DFT results

Measurements on MgO (periclase, Fm-3m) find a shear modulus of 131 GPa (298 K, VRH aggregate from single-crystal moduli). Measurements on unstrained MgO (phase not stated) find a Young's modulus of 310 GPa (single crystal, 298 K, whisker, along whisker axis). According to PBEsol, wurtzite MgO (at the lattice parameters of ZnO) has a shear modulus (Hill average) of 49.02 GPa, a Young's modulus (Hill average) of 130.0 GPa, an elastic constant C11 of 198.9 GPa, an elastic constant C12 of 102.4 GPa and an elastic constant C13 of 86.41 GPa.
At the PBE+D3(BJ) level, Bi4AsTe4I (C2/m) (+2% biaxial strain in the (100) plane) shows an energy relative to the unstrained cell of 4.651 meV/atom and a mean in-plane stress, positive in tension of 1.114 GPa.